DFT results

According to PBE+D3(BJ), Mg2SSe [P3m1] has a lowest optical phonon frequency at Γ (imaginary shown as negative) of 57.86 1/cm.

According to DFT (PBEsol), BaSrHf2O6 [P4/mmm] (remark: doubtful) has a lowest optical phonon frequency at Γ (imaginary shown as negative) of -88.55 1/cm.

At the DFT-LDA level, Ni2PAs [No. 187] (+1% biaxial strain in the (0001) plane) shows a lowest optical phonon frequency at Γ (imaginary shown as negative) of 104.5 1/cm.

At the PET-OMat-S (machine-learned potential) level, BePr3PS4 [No. 215] shows a lowest optical phonon frequency at Γ (imaginary shown as negative) of 48.54 1/cm.

At the DFT (PBEsol) level, Ni2SnBi [P-6m2] shows a lowest optical phonon frequency at Γ (imaginary shown as negative) of 118.0 1/cm.

According to MACE-MPA-0 (machine-learned potential), HfMoTi2O8 [No. 12] has a lowest optical phonon frequency at Γ (imaginary shown as negative) of -148.3 1/cm.

According to DFT (PBEsol), InGaSe3 [C2/m] has a lowest optical phonon frequency at Γ (imaginary shown as negative) of -39.95 1/cm.

At the DFT (PBE) level, vacancy-ordered double perovskite Cs2HfCl6 shows a lowest optical phonon frequency at Γ (imaginary shown as negative) of 34.14 1/cm, a relative permittivity εr (electronic contribution, averaged over directions) of 2.702, a direction-averaged n(0) of 1.644 and a birefringence (ne − no) of 0.000.

According to PET-OMat-S (machine-learned potential), Ba2PCl [R-3m] (+4.5% uniaxial strain along [1-100]) has a lowest optical phonon frequency at Γ (imaginary shown as negative) of 56.82 1/cm.

At the PBE+D3 level, Cd2SeTe [P3m1] (+3% biaxial strain in the (0001) plane, other dimensions held) shows a lowest optical phonon frequency at Γ (imaginary shown as negative) of 26.94 1/cm.

According to GFN1-xTB (tight binding), Al2PAs [F-43m] has a lowest optical phonon frequency at Γ (imaginary shown as negative) of 59.16 1/cm.

According to MACE-MPA-0 (machine-learned potential), YTlO3 [No. 155] has a lowest optical phonon frequency at Γ (imaginary shown as negative) of 91.80 1/cm.

At the EAM (force field) level, TiTaW2 [No. 35] shows a lowest optical phonon frequency at Γ (imaginary shown as negative) of 62.33 1/cm.

According to DFT (PBEsol), wurtzite MgO has a lowest optical phonon frequency at Γ (imaginary shown as negative) of 191.9 1/cm and a relative permittivity εr (electronic contribution, averaged over directions) of 3.010. In the lab, MgO (Fm-3m) shows an electronic permittivity of 2.95 (table mostly at 300 K).

At the SevenNet-l3i5 (machine-learned potential) level, AuNi2Sn [No. 40] shows a lowest optical phonon frequency at Γ (imaginary shown as negative) of 36.86 1/cm.

According to DFT (PBEsol), Ga2AlNAs2 [No. 119] has a lowest optical phonon frequency at Γ (imaginary shown as negative) of 70.91 1/cm.

According to DFT (PBEsol), Hg2MgSTe2 [No. 44] (-1% uniaxial strain along [100]) has a lowest optical phonon frequency at Γ (imaginary shown as negative) of 12.46 1/cm.

At the PET-OMat-S (machine-learned potential) level, TiNbVN3 [No. 44] shows a lowest optical phonon frequency at Γ (imaginary shown as negative) of -65.73 1/cm.

According to PET-OMat-S (machine-learned potential), Fe5Co4Ni [No. 65] has a lowest optical phonon frequency at Γ (imaginary shown as negative) of 36.75 1/cm.

At the MACE-MPA-0 (machine-learned potential) level, Pb2SSe [No. 166] (at 1 GPa) shows a lowest optical phonon frequency at Γ (imaginary shown as negative) of 48.56 1/cm.

According to PET-OMAD-S (machine-learned potential), CaCd2P2 [No. 164] (on the lattice of CaCd2As2) has a lowest optical phonon frequency at Γ (imaginary shown as negative) of 67.64 1/cm.

At the MACE-MPA-0 (machine-learned potential) level, MgGeN2 [No. 160] (+1.5% biaxial strain in the (0001) plane, other dimensions held) shows a lowest optical phonon frequency at Γ (imaginary shown as negative) of 153.6 1/cm.

At the rev-vdW-DF2 level, CdI2-type HfSe2 shows a lowest optical phonon frequency at Γ (imaginary shown as negative) of 94.66 1/cm.

At the MACE-MPA-0 (machine-learned potential) level, HfWO4 [P4/mmm] shows a lowest optical phonon frequency at Γ (imaginary shown as negative) of -38.32 1/cm.